Relaxed structures from a DFT study of Co on Al's site in GaAl7N8 (Cm)

They can include metastable forms and reference structures, such as a clean host or a free molecule. Learned potentials proposed many of the starting structures, and made any amorphous part.

A periodic cell (Al27CoGa4N32, charge -2, atomic moments summing to 2 μB), relaxed in r2SCAN with forces of up to 0.15 eV/Å left:
64
Lattice="-5.0094 -6.2314 -5.3961 5.0094 -6.2314 5.3961 -5.0098 -6.2314 5.3975" pbc="T T T"
Ga -5.005 -6.228 -5.382
Al -4.992 -7.768 -2.679
Co -2.59 -6.256 -2.01
Al -7.514 -9.348 -1.793
N -4.379 -9.348 -1.83
Al -2.477 -9.346 -1.797
N -4.652 -6.224 -1.769
Al -2.478 -3.116 -1.798
Al -4.999 -12.46 0.006
N -1.949 -12.46 0.006
N -6.97 -9.344 -0.001
Ga -5.023 -9.346 0.009
N -1.897 -9.345 0.012
Ga -0.04 -6.227 -0.015
N -1.897 -3.112 0.011
N -1.935 -6.228 0.105
N -4.373 -10.936 0.912
Al -2.492 -10.892 0.91
N 0.6 -10.863 0.922
N -4.402 -7.76 0.941
Al -2.499 -7.773 0.902
N 0.618 -7.822 0.929
Al -2.499 -4.683 0.901
N 0.619 -4.634 0.93
N 0.599 -1.594 0.919
Al -7.514 -10.941 0.963
N -6.81 -14.189 2.636
N -6.82 -10.742 2.64
Al -4.987 -14.022 2.702
N -1.91 -14.043 2.696
Al -4.997 -10.898 2.704
N -1.913 -10.874 2.695
Al 0.011 -10.915 2.717
Al -5.008 -7.788 2.715
N -1.894 -7.796 2.715
Al 0.001 -7.793 2.701
N -1.893 -4.66 2.716
Al 0.001 -4.662 2.702
N -4.395 -15.588 3.612
N -4.348 -12.459 3.559
Al -2.433 -12.459 3.607
N -4.399 -9.332 3.612
Al -2.509 -9.339 3.602
N 0.628 -9.339 3.565
N -4.377 -6.228 3.568
Al -2.477 -6.228 3.597
N 0.592 -6.228 3.594
Al 2.494 -6.229 3.604
Al -5 -15.572 5.403
N -1.924 -12.459 5.442
Al -0.003 -12.457 5.413
Al -5.001 -9.348 5.403
N -1.962 -9.342 5.393
Ga -0.015 -9.341 5.404
N -1.883 -6.229 5.382
Al -2.504 -14.023 6.32
Al -2.504 -10.894 6.319
N 0.608 -10.925 6.34
N 0.639 -7.752 6.306
Al 2.521 -7.796 6.306
Al -2.505 -7.747 6.36
N -1.896 -13.99 8.118
N -1.895 -10.931 8.118
Al 0.002 -10.899 8.113

A periodic cell (Al27CoGa4N32, charge -3, net moment 1 μB), relaxed in HSE06:
64
Lattice="-5.0094 -6.2314 -5.3961 5.0094 -6.2314 5.3961 -5.0098 -6.2314 5.3975" pbc="T T T"
Ga -5.006 -6.227 -5.382
Al -4.921 -7.733 -2.675
Co -2.686 -6.388 -2.188
Al -7.487 -9.352 -1.778
N -4.388 -9.357 -1.824
Al -2.48 -9.317 -1.787
Al -2.483 -3.128 -1.793
N -4.732 -6.177 -1.737
N -1.95 -12.455 0.008
N -6.976 -9.37 0.024
Ga -5.04 -9.356 0.013
N -1.898 -9.347 0.016
Ga -0.044 -6.229 -0.027
N -1.908 -3.117 0.01
N -1.922 -6.228 0.116
N -4.373 -10.94 0.912
Al -2.492 -10.888 0.914
N 0.57 -10.851 0.912
N -4.411 -7.765 0.943
Al -2.504 -7.764 0.875
N 0.619 -7.82 0.926
Al -2.502 -4.691 0.885
N 0.618 -4.636 0.923
N 0.552 -1.615 0.88
Al -7.54 -11.033 1.02
N -6.725 -14.245 2.631
Al -4.935 -14.025 2.707
N -1.889 -14.047 2.704
Al -4.995 -10.907 2.712
N -1.922 -10.855 2.696
Al 0.002 -10.894 2.716
N -6.809 -10.741 2.672
Al -5.011 -7.793 2.72
N -1.903 -7.799 2.7
Al -0.008 -7.786 2.693
N -1.893 -4.654 2.702
Al -0.001 -4.66 2.692
N -4.362 -15.593 3.622
N -4.313 -12.457 3.567
Al -2.379 -12.456 3.62
N -4.395 -9.335 3.607
Al -2.509 -9.327 3.616
N 0.619 -9.323 3.57
N -4.379 -6.224 3.563
Al -2.472 -6.225 3.574
N 0.602 -6.226 3.58
Al 2.499 -6.226 3.604
N -1.853 -6.228 5.327
Al -5 -15.563 5.396
Al -0.011 -12.448 5.435
Al -5.016 -9.364 5.388
N -1.973 -9.319 5.407
Ga -0.033 -9.323 5.412
Al 0.022 -6.23 5.389
N -1.932 -12.458 5.474
Al -2.504 -14.037 6.328
Al -2.504 -10.876 6.329
N 0.601 -10.91 6.347
Al 2.546 -7.798 6.315
N 0.665 -7.746 6.299
Al -2.542 -7.657 6.418
N -1.9 -13.993 8.13
N -1.9 -10.927 8.131
Al -0.001 -10.885 8.12

A periodic cell (Al27CoGa4N32, charge +1, net moment 1 μB), relaxed in HSE06:
64
Lattice="-5.0094 -6.2314 -5.3961 5.0094 -6.2314 5.3961 -5.0098 -6.2314 5.3975" pbc="T T T"
Al -4.987 -7.811 -2.704
N -4.386 -9.346 -1.826
Al -2.504 -9.347 -1.771
N -4.351 -6.229 -1.772
Co -2.477 -6.224 -1.767
Al -4.999 -12.46 0.002
N -1.957 -12.461 0.001
N -6.968 -9.348 0.01
Ga -5.019 -9.349 0.009
N -1.903 -9.342 0.014
Al 0.005 -9.338 0.006
N -1.994 -6.234 0.031
Ga 0.001 -6.23 0.007
N -1.903 -3.117 0.012
Al 0.004 -3.12 0.006
Al -4.989 -6.23 0.054
Al -7.526 -10.921 0.87
N -4.392 -10.934 0.927
Al -2.493 -10.906 0.913
N 0.61 -10.874 0.916
N -4.403 -7.77 0.938
Al -2.52 -7.818 0.936
N 0.607 -7.811 0.924
Al -2.521 -4.643 0.934
N 0.606 -4.648 0.924
N 0.61 -1.584 0.917
N -6.923 -13.965 2.692
Al -4.976 -14 2.703
N -1.877 -14.011 2.713
N -6.922 -10.951 2.684
Al -4.978 -10.919 2.701
N -1.876 -10.909 2.714
Al 0.023 -10.878 2.692
Al -5.009 -7.792 2.716
N -1.899 -7.798 2.713
Al 0.003 -7.785 2.708
N -1.9 -4.661 2.711
Al 0.002 -4.673 2.708
N -4.423 -15.56 3.599
Al -2.507 -15.569 3.601
N -4.378 -12.459 3.576
Al -2.477 -12.46 3.612
N -4.423 -9.36 3.6
Al -2.507 -9.351 3.604
N 0.624 -9.343 3.571
Al 2.506 -9.341 3.622
N -4.391 -6.229 3.562
Al -2.492 -6.229 3.589
N 0.593 -6.229 3.599
Al 2.493 -6.228 3.599
N -1.884 -12.46 5.41
N -1.959 -9.339 5.409
Ga -0.01 -9.34 5.405
N -1.898 -6.228 5.385
Ga 4.997 -6.229 5.391
Al -2.501 -14.018 6.309
Al -2.501 -10.903 6.31
N 0.606 -10.92 6.333
Al -2.517 -7.765 6.269
N 0.616 -7.755 6.324
Al 2.516 -7.784 6.308
N -1.901 -14.029 8.106
N -1.902 -10.89 8.107
Al 0 -10.897 8.112

A periodic cell (Al27CoGa4N32, charge +1, net moment 5 μB), relaxed in DD-RSH-CAM with forces of up to 0.10 eV/Å left:
64
Lattice="-5.0094 -6.2314 -5.3961 5.0094 -6.2314 5.3961 -5.0098 -6.2314 5.3975" pbc="T T T"
Al -5.009 -7.824 -2.713
N -4.386 -9.351 -1.835
Al -2.5 -9.372 -1.782
N -4.414 -6.23 -1.799
Co -2.495 -6.23 -1.799
N -6.912 -12.461 0.003
Al -5.001 -12.462 0.003
N -6.967 -9.348 0.004
Ga -5.016 -9.349 0.002
N -1.904 -9.349 0.007
Al -5.009 -6.23 0.044
N -1.961 -6.23 0
N -1.904 -3.111 0.007
Al -7.524 -10.91 0.879
N -4.399 -10.934 0.925
Al -2.501 -10.908 0.907
N 0.612 -10.873 0.918
N -4.397 -7.761 0.926
Al -2.513 -7.817 0.92
N 0.609 -7.816 0.921
Al -2.514 -4.643 0.92
N 0.609 -4.644 0.921
N 0.612 -1.588 0.918
N -6.912 -14.017 2.705
Al -4.974 -14.015 2.703
N -1.891 -14.022 2.706
N -6.912 -10.906 2.705
Al -4.974 -10.908 2.703
N -1.892 -10.902 2.706
Al 0 -10.868 2.683
Al -5.006 -7.786 2.708
N -1.9 -7.791 2.701
Al 0.002 -7.784 2.702
N -1.9 -4.668 2.701
Al 0.002 -4.677 2.702
N -4.419 -15.573 3.597
Al -2.511 -15.578 3.598
N -4.378 -12.461 3.561
Al -2.479 -12.462 3.599
N -4.419 -9.35 3.597
Al -2.511 -9.345 3.598
N 0.623 -9.341 3.562
Al 2.51 -9.32 3.614
N -4.386 -6.23 3.56
Al -2.491 -6.23 3.593
N 0.591 -6.23 3.597
Al 2.494 -6.23 3.594
Al -5.004 -15.575 5.399
Ga -4.978 -12.462 5.396
N -1.898 -12.462 5.402
Al -5.004 -9.348 5.399
N -1.958 -9.343 5.401
Ga -0.007 -9.343 5.398
N 3.051 -6.23 5.395
Ga 5 -6.23 5.39
Al -2.502 -14.021 6.305
Al -2.502 -10.903 6.305
N 0.612 -10.93 6.322
Al -2.515 -7.781 6.275
N 0.61 -7.757 6.322
Al 2.508 -7.783 6.304
N -1.899 -14.018 8.099
N -1.899 -10.905 8.098
Al 0.003 -10.906 8.104

A periodic cell (Al27CoGa4N32, net moment 4 μB), relaxed in DD-RSH-CAM:
64
Lattice="-5.0094 -6.2314 -5.3961 5.0094 -6.2314 5.3961 -5.0098 -6.2314 5.3975" pbc="T T T"
Al -5.011 -7.794 -2.693
N -4.381 -9.345 -1.837
Al -2.484 -9.349 -1.803
N -4.465 -6.23 -1.787
Co -2.495 -6.23 -1.795
Al -2.485 -3.111 -1.803
N -6.914 -12.462 0.004
Al -5.004 -12.462 0.003
N -6.966 -9.339 -0.005
Ga -5.013 -9.345 -0.001
N -1.904 -9.345 0.003
Ga 0.001 -6.23 0.005
N -1.904 -3.115 0.003
N -1.957 -6.231 0.057
Al -7.514 -10.9 0.895
N -4.392 -10.935 0.915
Al -2.501 -10.903 0.904
N 0.611 -10.872 0.923
N -4.401 -7.759 0.929
Al -2.508 -7.801 0.921
N 0.612 -7.82 0.924
Al -2.508 -4.66 0.921
N 0.612 -4.64 0.924
N 0.611 -1.588 0.923
N -6.882 -14.051 2.669
Al -4.991 -14.024 2.696
N -1.904 -14.026 2.7
N -6.883 -10.872 2.668
Al -4.991 -10.899 2.696
N -1.904 -10.897 2.7
Al -0.002 -10.897 2.703
Al -5.008 -7.785 2.707
N -1.898 -7.796 2.711
Al 0.003 -7.791 2.703
N -1.898 -4.665 2.711
Al 0.003 -4.669 2.704
N -4.414 -15.581 3.601
Al -2.512 -15.576 3.595
N -4.388 -12.461 3.561
Al -2.483 -12.462 3.597
N -4.414 -9.343 3.601
Al -2.512 -9.347 3.595
N 0.628 -9.347 3.559
N -4.383 -6.23 3.561
Al -2.486 -6.23 3.597
N 0.592 -6.23 3.596
Al 2.497 -6.23 3.594
Al -5.004 -15.576 5.402
N -1.914 -12.461 5.408
Al -0.007 -12.461 5.414
N -1.957 -9.352 5.392
Al -5.004 -9.347 5.402
Ga -0.004 -9.347 5.395
N 3.055 -6.23 5.395
Ga 5.008 -6.23 5.395
Al -2.504 -14.018 6.307
Al -2.504 -10.905 6.307
N 0.608 -10.933 6.325
Al -2.504 -7.791 6.292
N 0.618 -7.757 6.311
Al 2.509 -7.789 6.3
N -1.9 -14.011 8.102
N -1.9 -10.912 8.102
Al 0.001 -10.906 8.104

A periodic cell (Al27CoGa4N32, charge -1, net moment 3 μB), relaxed in DD-RSH-CAM:
64
Lattice="-5.0094 -6.2314 -5.3961 5.0094 -6.2314 5.3961 -5.0098 -6.2314 5.3975" pbc="T T T"
Al -5.02 -7.785 -2.691
N -4.382 -9.344 -1.838
Al -2.477 -9.348 -1.813
N -4.578 -6.23 -1.795
Co -2.519 -6.23 -1.805
Al -2.478 -3.112 -1.813
Ga -10.013 -12.462 0.004
N -6.913 -12.462 0.005
Al -5.006 -12.462 0.006
N -6.962 -9.329 -0.014
Ga -5.011 -9.342 -0.003
N -1.901 -9.344 0.005
Ga -0.008 -6.23 0.009
N -1.901 -3.116 0.005
N -1.914 -6.23 0.135
Al -7.503 -10.888 0.908
N -4.387 -10.934 0.908
Al -2.503 -10.898 0.898
N 0.612 -10.873 0.922
N -4.4 -7.758 0.93
Al -2.497 -7.784 0.923
N 0.62 -7.828 0.93
Al -2.497 -4.677 0.923
N 0.621 -4.632 0.93
N 0.612 -1.588 0.922
N -6.857 -14.133 2.632
N -6.857 -10.79 2.632
Al -5.007 -14.027 2.693
N -1.919 -14.035 2.689
Al -5.007 -10.897 2.693
N -1.92 -10.889 2.689
Al -0.011 -10.907 2.705
Al -5.008 -7.785 2.707
N -1.896 -7.803 2.724
Al 0.003 -7.796 2.704
N -1.896 -4.657 2.724
Al 0.003 -4.664 2.703
N -4.41 -15.586 3.604
Al -2.516 -15.572 3.596
N -4.384 -12.462 3.559
Al -2.473 -12.462 3.597
Al -2.516 -9.351 3.595
N -4.41 -9.338 3.604
N 0.627 -9.348 3.559
N -4.379 -6.23 3.561
Al -2.482 -6.23 3.599
N 0.588 -6.23 3.596
Al 2.494 -6.23 3.598
Al -5.001 -15.576 5.403
N -1.925 -12.461 5.419
Al -0.009 -12.462 5.399
N -1.953 -9.363 5.381
Al -5.002 -9.347 5.403
Ga -0.002 -9.349 5.393
N 3.06 -6.23 5.396
Al -2.503 -14.018 6.312
Al -2.503 -10.905 6.312
N 0.609 -10.933 6.326
Al -2.494 -7.804 6.304
N 0.622 -7.757 6.304
Al 2.507 -7.793 6.295
N -1.898 -13.995 8.107
N -1.897 -10.928 8.107
Al 0.002 -10.907 8.103

A periodic cell (Al27CoGa4N32, charge -2, net moment 2 μB), relaxed in DD-RSH-CAM with forces of up to 0.12 eV/Å left:
64
Lattice="-5.0094 -6.2314 -5.3961 5.0094 -6.2314 5.3961 -5.0098 -6.2314 5.3975" pbc="T T T"
Al -5.006 -7.773 -2.684
Co -2.544 -6.229 -1.875
N -4.383 -9.348 -1.837
Al -2.475 -9.34 -1.812
N -4.694 -6.23 -1.777
Al -2.475 -3.12 -1.812
Ga -10.009 -12.461 0.009
Al -5.005 -12.462 0.004
N -1.947 -12.462 0.001
N -6.969 -9.335 -0.015
Ga -5.021 -9.346 -0.001
N -1.899 -9.345 0.005
Ga -0.022 -6.23 -0.007
N -1.898 -3.115 0.005
N -1.914 -6.23 0.152
Al -7.509 -10.918 0.944
N -4.376 -10.937 0.9
Al -2.498 -10.895 0.899
N 0.603 -10.868 0.92
N -4.406 -7.762 0.937
Al -2.499 -7.776 0.909
N 0.618 -7.829 0.929
Al -2.499 -4.684 0.909
N 0.619 -4.631 0.929
N 0.603 -1.592 0.919
N -6.811 -14.207 2.604
N -6.811 -10.717 2.605
Al -4.998 -14.027 2.693
N -1.923 -14.049 2.683
Al -4.998 -10.897 2.694
N -1.922 -10.873 2.682
Al 0.003 -10.918 2.712
Al -5.012 -7.788 2.711
N -1.898 -7.804 2.721
Al -0.001 -7.797 2.699
N -1.897 -4.656 2.721
Al -0.001 -4.663 2.699
N -4.401 -15.591 3.61
Al -2.514 -15.577 3.598
N -4.357 -12.462 3.557
Al -2.429 -12.461 3.6
N -4.401 -9.331 3.609
Al -2.513 -9.347 3.598
N 0.627 -9.344 3.56
N -4.377 -6.23 3.562
Al -2.478 -6.23 3.594
N 0.588 -6.23 3.592
Al 2.493 -6.23 3.6
Al -5.001 -15.576 5.402
N -1.938 -12.462 5.443
Al -0.015 -12.461 5.405
N -1.959 -9.356 5.381
Al -5 -9.348 5.401
Ga -0.012 -9.347 5.395
N -1.894 -6.23 5.388
Al -2.506 -14.026 6.319
Al -2.505 -10.898 6.318
N 0.604 -10.929 6.334
Al -2.499 -7.774 6.34
N 0.633 -7.754 6.296
Al 2.511 -7.797 6.296
N -1.9 -13.988 8.117
N -1.9 -10.935 8.116
Al -0.003 -10.903 8.108

A periodic cell (Al27CoGa4N32, charge -4), relaxed in DD-RSH-CAM with forces of up to 0.11 eV/Å left:
64
Lattice="-5.0094 -6.2314 -5.3961 5.0094 -6.2314 5.3961 -5.0098 -6.2314 5.3975" pbc="T T T"
Al -4.959 -7.778 -2.689
N -4.418 -9.371 -1.847
N -4.541 -6.239 -1.792
Al -2.486 -3.129 -1.811
Al -2.505 -9.233 -1.747
Co -2.245 -6.835 -1.436
Ga -0.202 -6.418 -0.196
Al -5.035 -12.466 0.013
Ga -0.014 -12.434 -0.006
N -6.973 -9.308 -0.014
Ga -5.031 -9.345 -0.017
Al -0.042 -9.278 -0.017
Al -4.947 -6.218 -0.002
N -1.926 -3.078 0.012
Al -0.014 -3.143 -0.002
N -1.917 -9.478 0.072
N -2.053 -6.11 0.331
Al -2.529 -7.798 0.789
Al -2.521 -10.955 0.943
Al -7.505 -10.884 0.922
N -4.405 -10.936 0.887
N 0.62 -10.857 0.901
N -4.445 -7.779 0.943
N 0.59 -4.661 0.891
N 0.573 -1.579 0.877
N 0.65 -7.827 0.965
Al -2.565 -4.577 0.975
N -6.913 -14.223 2.441
N -6.835 -10.725 2.598
N -1.877 -14.033 2.687
Al -5.023 -10.887 2.682
N -1.843 -10.884 2.689
Al 0.071 -10.917 2.71
Al -5.029 -7.778 2.706
N -1.912 -7.81 2.695
Al -0.017 -7.794 2.69
Al -0.015 -4.672 2.654
N -1.912 -4.613 2.752
Al -5.132 -13.939 2.85
N -4.217 -12.358 3.459
Al -2.518 -9.361 3.547
N -4.406 -6.209 3.542
Al -2.5 -6.219 3.538
N -4.401 -15.584 3.6
Al -2.524 -15.54 3.608
Al -2.381 -12.438 3.601
N -4.415 -9.316 3.595
N 0.622 -9.329 3.579
N 0.558 -6.227 3.597
Al 2.464 -6.209 3.607
N -1.989 -9.374 5.323
N -1.932 -6.216 5.347
N -1.88 -12.45 5.441
Ga -0.047 -9.303 5.413
N 3.041 -6.248 5.401
Al -2.547 -7.802 6.211
Al -2.497 -13.996 6.327
Al -2.543 -10.903 6.311
N 0.548 -10.874 6.346
Al 2.475 -7.78 6.322
N 0.597 -7.735 6.333
N -1.912 -13.974 8.135
N -1.941 -10.91 8.13
Al -0.054 -10.864 8.109

A periodic cell (Al27CoGa4N32, charge -4, net moment 2 μB), relaxed in DD-RSH-CAM with forces of up to 0.14 eV/Å left:
64
Lattice="-5.0094 -6.2314 -5.3961 5.0094 -6.2314 5.3961 -5.0098 -6.2314 5.3975" pbc="T T T"
Al -4.99 -7.783 -2.697
N -4.429 -9.376 -1.871
Al -7.505 -9.339 -1.787
Al -2.527 -9.226 -1.762
N -4.634 -6.201 -1.822
Al -2.488 -3.13 -1.792
Co -2.52 -6.504 -1.658
Al -5.027 -12.468 0.034
N -1.963 -12.474 0.018
Ga -0.005 -12.425 0.009
N -1.93 -9.432 0.044
N -6.952 -9.321 0.001
Ga -5.013 -9.331 -0.033
Al -4.983 -6.22 -0.007
Al -0.005 -3.158 0.009
N -1.917 -3.091 0.024
N -2.03 -6.131 0.277
Al -2.551 -7.783 0.79
Al -7.521 -10.883 0.921
N -4.413 -10.913 0.878
Al -2.523 -10.926 0.924
N 0.611 -10.83 0.888
N 0.594 -4.673 0.892
N 0.589 -1.582 0.887
N -4.455 -7.764 0.951
Al -2.54 -4.605 0.979
N 0.719 -7.87 1.074
N -6.87 -14.204 2.479
N -6.871 -10.809 2.649
Al 0 -4.699 2.649
N -1.887 -14.039 2.693
Al -5.014 -10.879 2.672
N -1.861 -10.852 2.672
Al 0.025 -10.868 2.678
Al -5.014 -7.778 2.723
N -1.912 -7.803 2.695
Al -0.004 -7.8 2.735
N -1.887 -4.644 2.75
Al -5.072 -13.976 2.898
N -4.206 -12.335 3.399
N -4.348 -15.647 3.57
Al -2.388 -12.427 3.586
N -4.419 -9.321 3.599
Al -2.522 -9.349 3.555
N 0.625 -9.344 3.609
N -4.392 -6.222 3.559
Al -2.49 -6.226 3.559
N 0.572 -6.231 3.627
Al 2.476 -6.215 3.617
Ga -5.194 -12.794 5.18
Al -5.047 -15.413 5.332
N -1.985 -9.38 5.333
N -1.893 -12.46 5.437
Ga -0.037 -9.323 5.434
N -1.927 -6.222 5.37
Al -2.525 -7.813 6.232
Al -2.552 -10.916 6.307
N 0.566 -10.907 6.343
Al 2.471 -7.785 6.327
N 0.6 -7.748 6.338
Al -2.47 -14.009 6.353
N -1.937 -10.912 8.127
Al -0.04 -10.892 8.106
N -1.881 -13.99 8.162

A periodic cell (Al27CoGa4N32, charge -3, net moment 1 μB), relaxed in DD-RSH-CAM with forces of up to 0.16 eV/Å left:
64
Lattice="-5.0094 -6.2314 -5.3961 5.0094 -6.2314 5.3961 -5.0098 -6.2314 5.3975" pbc="T T T"
Ga -4.996 -6.227 -5.377
Al -4.967 -7.753 -2.676
Co -2.647 -6.318 -2.087
Al -7.501 -9.359 -1.776
N -4.389 -9.353 -1.828
Al -2.479 -9.33 -1.796
Al -2.479 -3.12 -1.797
N -4.784 -6.203 -1.74
N -1.946 -12.456 0.008
N -6.978 -9.368 0.016
Ga -5.04 -9.355 0.014
N -1.901 -9.344 0.007
Ga -0.033 -6.228 -0.022
N -1.906 -3.116 0.008
N -1.915 -6.226 0.12
N -4.363 -10.937 0.904
Al -2.487 -10.887 0.911
N 0.564 -10.846 0.915
N -4.41 -7.764 0.943
Al -2.503 -7.762 0.875
N 0.621 -7.823 0.924
Al -2.501 -4.692 0.884
N 0.619 -4.633 0.924
N 0.555 -1.614 0.9
Al -7.539 -11.037 1.023
N -6.735 -14.263 2.62
N -6.775 -10.694 2.648
N -1.911 -14.057 2.7
Al -4.947 -14.029 2.701
Al -4.976 -10.896 2.704
N -1.926 -10.855 2.695
Al -0.005 -10.903 2.716
Al -5.008 -7.792 2.718
N -1.896 -7.8 2.696
Al -0.001 -7.79 2.69
N -1.892 -4.653 2.699
Al 0 -4.661 2.69
N -4.372 -15.596 3.621
N -4.321 -12.459 3.563
Al -2.381 -12.459 3.62
N -4.388 -9.328 3.614
Al -2.507 -9.324 3.615
N 0.618 -9.331 3.567
N -4.374 -6.226 3.564
Al -2.466 -6.227 3.571
N 0.607 -6.227 3.578
Al 2.503 -6.229 3.604
N -1.838 -6.228 5.317
Al -5.003 -15.564 5.399
Al -0.027 -12.454 5.437
Al -5.011 -9.36 5.395
N -1.97 -9.321 5.402
Ga -0.03 -9.328 5.41
Al 0.031 -6.228 5.387
N -1.945 -12.458 5.48
Al -2.504 -14.042 6.33
Al -2.505 -10.873 6.329
N 0.601 -10.917 6.343
Al 2.536 -7.798 6.31
N 0.66 -7.749 6.296
Al -2.534 -7.657 6.413
N -1.896 -13.988 8.131
N -1.899 -10.933 8.132
Al 0 -10.891 8.117

A periodic cell (Al27CoGa4N32, charge +1, net moment 1 μB), relaxed in DD-RSH-CAM with forces of up to 0.13 eV/Å left:
64
Lattice="-5.0094 -6.2314 -5.3961 5.0094 -6.2314 5.3961 -5.0098 -6.2314 5.3975" pbc="T T T"
Al -5.017 -7.836 -2.726
Al -2.512 -9.372 -1.765
N -4.388 -9.345 -1.827
N -4.511 -6.228 -1.803
Co -2.463 -6.225 -1.747
N -6.912 -12.46 0
Al -5.001 -12.46 0.004
N -1.955 -12.461 0.001
N -6.963 -9.336 0.001
Ga -5.015 -9.343 0.011
N -1.904 -9.343 0.013
Al 0.005 -9.332 0.006
Ga 0.001 -6.229 0.034
N -1.903 -3.116 0.012
Al 0.005 -3.125 0.005
Al -5.002 -6.229 0.075
N -1.941 -6.23 0.116
Al -7.527 -10.902 0.858
N -4.389 -10.934 0.92
Al -2.497 -10.906 0.908
N 0.609 -10.87 0.912
N -4.395 -7.765 0.937
Al -2.501 -7.799 0.946
N 0.619 -7.82 0.934
Al -2.501 -4.66 0.944
N 0.619 -4.637 0.934
N 0.609 -1.587 0.912
N -6.881 -14.078 2.639
N -6.885 -10.846 2.639
Al -4.951 -14.011 2.697
N -1.897 -14.018 2.709
Al -4.956 -10.908 2.697
N -1.897 -10.903 2.709
Al -0.007 -10.852 2.671
Al -5.003 -7.786 2.713
N -1.897 -7.804 2.73
Al 0.001 -7.783 2.709
N -1.896 -4.654 2.729
Al 0.001 -4.675 2.709
N -4.421 -15.569 3.602
Al -2.512 -15.573 3.603
N -4.395 -12.46 3.578
Al -2.487 -12.46 3.611
N -4.421 -9.351 3.602
Al -2.512 -9.349 3.604
N 0.622 -9.343 3.569
Al 2.499 -9.319 3.627
N -4.383 -6.229 3.564
Al -2.485 -6.228 3.594
N 0.595 -6.229 3.601
Al 2.494 -6.229 3.602
N -1.892 -12.46 5.41
N -1.953 -9.353 5.398
Ga -0.004 -9.346 5.406
Ga 5 -6.228 5.39
Al -2.501 -14.019 6.313
Al -2.502 -10.901 6.313
N 0.614 -10.924 6.333
Al -2.519 -7.785 6.252
N 0.62 -7.755 6.316
Al 2.512 -7.785 6.303
N -1.896 -14.019 8.109
N -1.895 -10.899 8.108
Al 0.008 -10.903 8.11

A periodic cell (Al27CoGa4N32, charge +1, net moment 3 μB), relaxed in DD-RSH-CAM with forces of up to 0.22 eV/Å left:
64
Lattice="-5.0094 -6.2314 -5.3961 5.0094 -6.2314 5.3961 -5.0098 -6.2314 5.3975" pbc="T T T"
Al -5.005 -7.853 -2.726
N -4.38 -9.352 -1.827
Al -2.488 -9.362 -1.79
N -4.503 -6.229 -1.789
Co -2.402 -6.187 -1.762
N -6.912 -12.461 0.009
Al -5.002 -12.463 0.007
N -1.957 -12.462 0.004
N -6.964 -9.339 0
Ga -5.015 -9.347 0.005
N -1.903 -9.345 0.011
N -1.902 -3.119 0.01
N -1.978 -6.239 0.057
Al -7.519 -10.9 0.876
N -4.394 -10.934 0.924
Al -2.498 -10.906 0.902
N 0.612 -10.87 0.914
N -4.4 -7.766 0.939
Al -2.514 -7.822 0.94
N 0.61 -7.816 0.928
Al -2.512 -4.646 0.94
N 0.61 -4.645 0.928
N 0.613 -1.589 0.916
N -6.908 -14.044 2.686
Al -4.99 -14.025 2.697
N -1.89 -14.013 2.708
N -6.912 -10.869 2.671
Al -4.981 -10.896 2.694
N -1.89 -10.909 2.709
Al 0.002 -10.833 2.668
Al -5.003 -7.788 2.72
N -1.894 -7.796 2.717
Al 0.006 -7.782 2.712
N -1.893 -4.666 2.717
Al 0.007 -4.676 2.713
N -4.412 -15.568 3.603
Al -2.507 -15.575 3.602
N -4.401 -12.46 3.566
Al -2.492 -12.462 3.606
N -4.415 -9.353 3.604
Al -2.507 -9.345 3.606
N 0.63 -9.338 3.569
Al 2.519 -9.314 3.608
N -4.385 -6.229 3.566
Al -2.489 -6.231 3.603
N 0.591 -6.229 3.603
Al 2.494 -6.227 3.6
Al -5.005 -15.57 5.399
Ga -4.988 -12.463 5.414
N -1.899 -12.46 5.408
Al -5.003 -9.351 5.402
N -1.956 -9.35 5.4
Ga -0.006 -9.344 5.404
Ga 5.001 -6.231 5.394
Al -0.003 -12.461 5.484
Al -2.5 -14.023 6.314
Al -2.5 -10.897 6.316
N 0.612 -10.927 6.335
Al -2.507 -7.788 6.289
N 0.616 -7.758 6.322
Al 2.511 -7.787 6.299
N -1.892 -14.006 8.104
N -1.893 -10.912 8.106
Al 0.006 -10.9 8.116

A periodic cell (Al27CoGa4N32, charge +1, net moment 3 μB), relaxed in DD-RSH-CAM with forces of up to 0.14 eV/Å left:
64
Lattice="-5.0094 -6.2314 -5.3961 5.0094 -6.2314 5.3961 -5.0098 -6.2314 5.3975" pbc="T T T"
Al -5.009 -7.857 -2.733
N -4.382 -9.353 -1.835
Al -2.492 -9.372 -1.796
Co -2.398 -6.266 -1.768
N -4.5 -6.229 -1.792
Al -2.492 -3.1 -1.798
N -6.91 -12.46 0.001
Al -4.999 -12.459 0.004
N -6.963 -9.342 0
Ga -5.014 -9.347 0.001
N -1.902 -9.341 0.003
N -1.979 -6.22 0.049
N -1.903 -3.113 0.004
Al -7.515 -10.904 0.89
N -4.393 -10.931 0.921
Al -2.5 -10.904 0.896
N 0.613 -10.871 0.913
N -4.4 -7.764 0.933
Al -2.513 -7.812 0.933
N 0.607 -7.815 0.922
Al -2.515 -4.639 0.934
N 0.607 -4.644 0.922
N 0.612 -1.589 0.912
N -6.913 -14.048 2.669
Al -4.983 -14.026 2.689
N -1.889 -14.016 2.704
N -6.907 -10.881 2.683
Al -4.992 -10.899 2.692
N -1.891 -10.906 2.703
Al 0.001 -10.835 2.665
Al -5.005 -7.787 2.714
N -1.896 -7.794 2.712
Al 0.004 -7.78 2.705
N -1.895 -4.659 2.712
Al 0.004 -4.679 2.705
N -4.421 -15.572 3.597
Al -2.513 -15.576 3.604
N -4.401 -12.463 3.561
Al -2.491 -12.461 3.598
N -4.419 -9.351 3.597
Al -2.513 -9.346 3.598
N 0.625 -9.336 3.561
N -4.386 -6.23 3.564
Al -2.491 -6.226 3.596
N 0.59 -6.229 3.598
Al 2.495 -6.233 3.592
Al -5.002 -15.572 5.397
Ga -4.986 -12.461 5.407
N -1.899 -12.462 5.401
Al -5.004 -9.351 5.394
N -1.956 -9.349 5.391
Ga -0.006 -9.343 5.394
N 3.054 -6.228 5.392
Ga 5.002 -6.229 5.391
Al -0.004 -12.46 5.481
Al -2.503 -14.024 6.308
Al -2.503 -10.899 6.305
N 0.607 -10.923 6.328
Al -2.509 -7.788 6.271
N 0.615 -7.759 6.315
Al 2.51 -7.782 6.292
N -1.896 -14.014 8.098
N -1.896 -10.913 8.097
Al 0.004 -10.906 8.109
